First-principles data

- trigonal HfZrVN₃ (#156), titanium replacing zirconium, on 1 of 4 sublattice sites: DFT (PBEsol) (remark: doubtful: the cells may differ in a second way, such as a distortion that only some of them made, so their differences needn't come from the stated change) energy of substitution -0.06 eV
- hexagonal Y₄P₂S₃ (#187), chlorine replacing sulfur, on 1 of 9 sublattice sites: DFT-LDA energy of substitution -0.12 eV
- CsCl-type caesium bromide (#221), selenium replacing bromine, on 1 of 16 sublattice sites: PBE+D3(BJ) (remark: doubtful: it includes the strain energy of another functional's geometry) energy of substitution 3.25 eV
- Ga5AlP3As3 (Pm), Te substituting for As (site 2 of 3), 1 in 6: r2SCAN+SOC (remark: doubtful: it includes the strain energy of another functional's geometry) energy of substitution 1.46 eV
- monoclinic HfTiIr₂Si₄ (#6), platinum replacing iridium (site 1 of 2), on 1 of 8 sublattice sites: DFT (PBE) (remark: doubtful: it includes the strain energy of another functional's geometry) energy of substitution -0.16 eV
- rhombohedral LiAc₄HgGe₂ (#166), magnesium replacing mercury, on 1 of 4 sublattice sites: PET-OMat-S (machine-learned potential) energy of substitution 0.97 eV
- Al2ScInN4 (R3m), Hg substituting for In, 1 in 4: WC (remark: doubtful: it includes the strain energy of another functional's geometry) energy of substitution 3.33 eV
- rhombohedral GST-124 (#166), aluminum replacing germanium, on 1 of 4 sublattice sites: rev-vdW-DF2 (remark: doubtful: it includes the strain energy of another functional's geometry) energy of substitution -0.75 eV
- cubic perovskite strontium titanium trioxide, calcium replacing strontium, on 1 of 8 sublattice sites: MACE-MPA-0 (machine-learned potential) (remark: doubtful: the cell's symmetry or starting geometry may have kept it from a lower structure) energy of substitution 0.33 eV
- rhombohedral Ag₃SbSe₃ (#161), germanium replacing antimony, on 1 of 4 sublattice sites: PET-MAD-S 1.6 (machine-learned potential) (remark: doubtful: it relaxed to a cell whose proportions differ from the given one's by over 8%) energy of substitution 0.46 eV
- orthorhombic CdHg₄Te₅ (#22), bismuth replacing mercury (site 1 of 2), on 1 of 12 sublattice sites: DFT (PBEsol) energy of substitution 1.17 eV
- trigonal In₆P₃As₂Sb (#156), sulfur replacing arsenic (site 2 of 2), on 1 of 6 sublattice sites: DFT (PBEsol) (remark: doubtful) energy of substitution -0.19 eV